At the PBEsol level, the band of the Si-O stretch of O bonded to Hf and Si (mixed with the Hf-O stretch of O bonded to Hf and Si; one mode per cell) at the reacting site before the step O-HfCl3* + MeOH → O-HfCl2(OMe)* + HCl (earlier: HfCl4 binds at O-H and loses Cl as HCl) on α-cristobalite SiO2(101) with a single-silanol density of 4.9 nm⁻² (1.6 nm² surface cell) shows an average length of the stretching bonds of 1.629 Å.
According to PBEsol, the band of the Si-H stretch of SiH bonded to Ge and two Si (one mode per cell) at the reacting site after the step Ge2H6(g) → Ge2H5* + H* (at the two atoms of one dimer (bare Si and bare Ge)) on Si(001)-2×1 with adsorbed H on all spectator sites (2.4 nm² surface cell) (remark: the product may have lower forms) has an average length of the stretching bonds of 1.507 Å.
According to PBEsol, the band of the O-H stretch of weakly hydrogen-bonded OH bonded to Ga (one mode per cell) at the reacting site before the step O-H* + MoO2Cl2 → O-MoO2Cl* + HCl on amorphous InGaZnO4 with 6.9 OH per nm² (1.2 nm² cell) (remark: one small patch, and a learned potential made the glass) has an average length of the stretching bonds of 0.985 Å.
According to rev-vdW-DF2, the band of the Hf-O stretch of O bonded to Hf and Mo (the lower in wavenumber of 2 such; one mode per cell) at the reacting site after the step O-H* + MoO2Cl2 → O-MoO2Cl* + HCl on amorphous HfO2 with 6.7 OH per nm² (1.2 nm² cell) (remark: one small patch, and a learned potential made the glass; the product may have lower forms) has an average length of the stretching bonds of 2.156 Å.
According to r2SCAN+rVV10, the band of the C-C stretch of CH3 bonded to C (the 3rd highest in wavenumber of 3 such; 2 modes per cell) at the reacting site after the step N-H* + Mo(NtBu)2(NMe2)2 → N-Mo(NtBu)2(NMe2)* + HNMe2 on β-Si3N4(0001) with surface densities of 6.0 nm⁻² for NH2 and 6.0 nm⁻² for NH (1.5 nm² surface cell) (remark: the product may have lower forms) has an average length of the stretching bonds of 1.533 Å, a bond-parallel Cartesian force constant k_∥ between the two bonded atoms of 15.9 eV/Å² and a contrib. of named motion to band of 74 %.
According to PBEsol, the band of the Hf-Cl stretch of Cl bonded to Hf (mixed with the motion of the slab's own bonds; 2 modes per cell) at the reacting site after the step HfCl4 → HfCl3* + Cl* on bare (0001) surface of α-Al2O3 (1.4 nm² surface cell) (remark: other bonds also changed, which the equation doesn't show; the product may have lower forms) has an average length of the stretching bonds of 2.313 Å.
At the r2SCAN+rVV10 level, the band of the antisymmetric Ru-C stretch of CH bonded to two C and Ru (mixed with the skeletal bend at CH bonded to two C and Ru; the higher in wavenumber of 2 such; 3 modes per cell) at the reacting site after the step Ru(EtCp)2 → C14H17Ru* + H* (Ru(EtCp)2 dissociates at a C-H bond of an ethyl's CH3) on clean Ir(111) (1.0 nm² surface cell) (remark: the product may have lower forms) shows an average length of the stretching bonds of 2.181 Å, a bond-parallel Cartesian force constant k_∥ between the two bonded atoms of 6.3 eV/Å² and a contrib. of named motion to band of 40 %.
At the rev-vdW-DF2 level, the band of the symmetric Ru-N stretch of N bonded to two C and two Ru (mixed with the Ru-C stretch of CH2 bonded to N and Ru; one mode per cell) at the reacting site after the step NMe2* → MeN=CH2* + H* (earlier: NMe2 is adsorbed alone) on clean Ru(0001) (1.0 nm² surface cell) (remark: the product may have lower forms) shows an average length of the stretching bonds of 2.105 Å.